Simulation summary

When the reaction [C4H10O3P]* + MoCl5 → Cl* + [C4H10O3P]MoCl4* at a full inhibitor layer of butylphosphonic acid (bound by BuPO3H2 → PC4H10O3* + ½ H2; 5.4 per nm²), less one molecule per cell, on clean copper (111) surface (10 Pa gas pressure, 1.48 nm² cell) is calculated with transition-state theory on rev-vdW-DF2//r²SCAN+rVV10 (remark: not checked against measurements; each molecule is taken to wait as the bound ion; from a constrained structure, not a true saddle; the adsorbed precursor is ionized, so this holds only at about one per cell; the product can fall back, so it assumes a further step that takes 1 s; the reference layer relaxed to a lower form; the top may be a constrained point on the way into the layer; with estimated vibrations), the log10 of net reaction events per site per second at 250 °C, disregarding competing reactions is -14.9, the log10 of net reaction events per site per second at 400 °C, disregarding competing reactions is -14.6 and the log10 of net reaction events per site per second at 550 °C, disregarding competing reactions is -14.4.

When the reaction Mo(C6H6)2 → C12H11Mo* + H* (by C-H scission) at a full inhibitor layer of butanethiol (bound by BuSH → C4H9* + S* + ½ H2; 2.7 per nm²), less one molecule per cell, on clean tungsten (110) surface (10 Pa gas pressure, 1.48 nm² cell) is calculated with transition-state theory on rev-vdW-DF2//r²SCAN+rVV10 (remark: not checked against measurements; a by-product's leaving isn't counted; a higher saddle may lie on the way; a spectator ligand has slipped on or left its metal; a structure isn't fully relaxed; an unconfirmed saddle; assumes that the H is carried off; other bonds change too; the inhibitors move aside, over an unknown barrier; with estimated vibrations), the log10 of net reaction events per site per second at 150 °C, disregarding competing reactions is 4.2, the log10 of net reaction events per site per second at 250 °C, disregarding competing reactions is 4.2 and the log10 of net reaction events per site per second at 350 °C, disregarding competing reactions is 4.1.